[r2SCAN] Gd3CuO6 (P-1): calculated density = 7.85 g cm⁻³, decomposition energy ΔE_d (compound minus competing phases) = 14 meV atom⁻¹, cohesive energy E_c = 6.27 eV/atom
[r2SCAN] TbCuOSe (P4/nmm): calculated density = 8.02 g cm⁻³, decomposition energy ΔE_d (compound minus competing phases) = 6 meV atom⁻¹
[r2SCAN+U] CuCrTeO6 (Pnn2): calculated density = 6.08 g cm⁻³, decomposition energy ΔE_d (compound minus competing phases) = 4 meV atom⁻¹, N(E_F) = 0.09 per eV per atom
[r2SCAN] ilmenite-type MgSnO3 (R-3): calculated density = 5.63 g cm⁻³, decomposition energy ΔE_d (compound minus competing phases) = 9 meV atom⁻¹, cohesive energy E_c = 4.99 eV/atom
[r2SCAN+rVV10] chalcopyrite AgAlS2: calculated density = 3.94 g cm⁻³, decomposition energy ΔE_d (compound minus competing phases) = -61 meV atom⁻¹, cohesive energy E_c = 4.17 eV/atom; vs expt.: density 3.94 g/cm³ (chalcopyrite)
[r2SCAN] K3Cd2SbO6 (C2/m): calculated density = 5.28 g cm⁻³, decomposition energy ΔE_d (compound minus competing phases) = -38 meV atom⁻¹, cohesive energy E_c = 3.62 eV/atom
[r2SCAN] La3Cu2Ge4 (C2/m): calculated density = 6.85 g cm⁻³, decomposition energy ΔE_d (compound minus competing phases) = -20 meV atom⁻¹, cohesive energy E_c = 4.72 eV/atom, N(E_F) = 0.47 per eV per atom
[r2SCAN+rVV10] MgHgS2 (P-4m2): calculated density = 5.01 g cm⁻³, decomposition energy ΔE_d (compound minus competing phases) = 57 meV atom⁻¹, cohesive energy E_c = 3.09 eV/atom
[r2SCAN] CuCd2GaTe4 (I-42m): calculated density = 5.80 g cm⁻³, decomposition energy ΔE_d (compound minus competing phases) = 25 meV atom⁻¹, cohesive energy E_c = 2.68 eV/atom
[r2SCAN+D4] α-Hg2MoO4 (C2/c): calculated density = 8.23 g cm⁻³, decomposition energy ΔE_d (compound minus competing phases) = -23 meV atom⁻¹
[r2SCAN+rVV10] Hf3SiO8 (P-43m): calculated density = 9.26 g cm⁻³, decomposition energy ΔE_d (compound minus competing phases) = 59 meV atom⁻¹, cohesive energy E_c = 7.60 eV/atom
[r2SCAN] wolframite-type InVO4: calculated density = 5.79 g cm⁻³, decomposition energy ΔE_d (compound minus competing phases) = 57 meV atom⁻¹, cohesive energy E_c = 5.30 eV/atom; vs expt.: InVO4 (phase not stated): density 4.61 g/cm³ (crystalline phase)
[r2SCAN] CaIr2Si2 (I4/mmm): calculated density = 9.58 g cm⁻³, decomposition energy ΔE_d (compound minus competing phases) = -115 meV atom⁻¹, cohesive energy E_c = 6.16 eV/atom, N(E_F) = 0.25 per eV per atom
[r2SCAN+rVV10] fluorite-type RaF2: calculated density = 6.83 g cm⁻³, decomposition energy ΔE_d (compound minus competing phases) = -811 meV atom⁻¹, cohesive energy E_c = 5.26 eV/atom; vs expt.: density 6.7 g/cm³ (cubic, 298 K)
[vdW-DF-cx] PdTe2 (P-3m1): calculated density = 8.29 g cm⁻³, decomposition energy ΔE_d (compound minus competing phases) = -47 meV atom⁻¹, N(E_F) = 0.49 per eV per atom; vs expt.: density 8.33 g/cm³ (Cd(OH)2 (C6) type, single crystal, pycnometry)
[r2SCAN] zinc-blende BePo: calculated density = 7.14 g cm⁻³, decomposition energy ΔE_d (compound minus competing phases) = -121 meV atom⁻¹, cohesive energy E_c = 3.12 eV/atom; vs expt.: density 7.3 g/cm³ (sphalerite)
[PBEsol] Hf4SiN3 (P63/mmc): calculated density = 12.56 g cm⁻³, decomposition energy ΔE_d (compound minus competing phases) = 96 meV atom⁻¹, N(E_F) = 0.34 per eV per atom
[r2SCAN] Lu2WO6 (P2/c): calculated density = 9.75 g cm⁻³, decomposition energy ΔE_d (compound minus competing phases) = -48 meV atom⁻¹, cohesive energy E_c = 7.02 eV/atom
[r2SCAN] LiNdSb2 (P4/nmm): calculated density = 6.35 g cm⁻³, decomposition energy ΔE_d (compound minus competing phases) = -17 meV atom⁻¹, N(E_F) = 0.23 per eV per atom
[r2SCAN] corundum-type Ga2O3: calculated density = 6.46 g cm⁻³, decomposition energy ΔE_d (compound minus competing phases) = 18 meV atom⁻¹, cohesive energy E_c = 4.91 eV/atom; vs expt.: density 6.44 g/cm³ (corundum, calculated from unit cell); Ga2O3 (β, monoclinic, C2/m): cohesive energy 4.9031 eV per atom (0 K)
[r2SCAN+rVV10] Mg4Al3 (P6/mmm): calculated density = 2.13 g cm⁻³, decomposition energy ΔE_d (compound minus competing phases) = 40 meV atom⁻¹, cohesive energy E_c = 2.62 eV/atom, N(E_F) = 0.43 per eV per atom; vs expt.: Mg4Al3 (phase not stated): density 2.15 g/cm³
[r2SCAN] Ru2CuAl3 (Cmmm): calculated density = 7.32 g cm⁻³, decomposition energy ΔE_d (compound minus competing phases) = -8 meV atom⁻¹, cohesive energy E_c = 5.21 eV/atom, N(E_F) = 0.32 per eV per atom
[PBEsol] Cu5Sn2 (Cmcm): calculated density = 8.90 g cm⁻³, decomposition energy ΔE_d (compound minus competing phases) = 25 meV atom⁻¹, N(E_F) = 0.35 per eV per atom
[r2SCAN] Zr4NbC4 (I4/m): calculated density = 6.62 g cm⁻³, decomposition energy ΔE_d (compound minus competing phases) = 64 meV atom⁻¹, cohesive energy E_c = 7.48 eV/atom, N(E_F) = 0.48 per eV per atom
[r2SCAN] Y2Hf2O7 pyrochlore: calculated density = 7.51 g cm⁻³, decomposition energy ΔE_d (compound minus competing phases) = 34 meV atom⁻¹, cohesive energy E_c = 7.55 eV/atom
[r2SCAN+U] PtVO4 (I41md): calculated density = 8.29 g cm⁻³, decomposition energy ΔE_d (compound minus competing phases) = -4 meV atom⁻¹
[r2SCAN] Ni2ScO4 (I41/a): calculated density = 5.64 g cm⁻³, decomposition energy ΔE_d (compound minus competing phases) = 68 meV atom⁻¹, cohesive energy E_c = 5.55 eV/atom
[r2SCAN] CsCl-type FeSi: calculated density = 6.88 g cm⁻³, decomposition energy ΔE_d (compound minus competing phases) = 10 meV atom⁻¹, cohesive energy E_c = 4.93 eV/atom, N(E_F) = 0.12 per eV per atom; vs expt.: FeSi (cubic, P213): density 6.1 g/cm³ (298 K)
[r2SCAN] Zr4AlGe7 (I-4m2): calculated density = 6.86 g cm⁻³, decomposition energy ΔE_d (compound minus competing phases) = -3 meV atom⁻¹, cohesive energy E_c = 5.09 eV/atom, N(E_F) = 0.19 per eV per atom
[r2SCAN] Na2MgIn (F-43m): calculated density = 3.05 g cm⁻³, decomposition energy ΔE_d (compound minus competing phases) = 10 meV atom⁻¹, cohesive energy E_c = 1.69 eV/atom, N(E_F) = 0.40 per eV per atom
[r2SCAN] Nb4GaC2 (Cmcm): calculated density = 7.91 g cm⁻³, decomposition energy ΔE_d (compound minus competing phases) = 26 meV atom⁻¹, cohesive energy E_c = 6.85 eV/atom, N(E_F) = 0.42 per eV per atom
[r2SCAN] Ag2SiSe3 (Cmc21): calculated density = 5.38 g cm⁻³, decomposition energy ΔE_d (compound minus competing phases) = 33 meV atom⁻¹, cohesive energy E_c = 3.32 eV/atom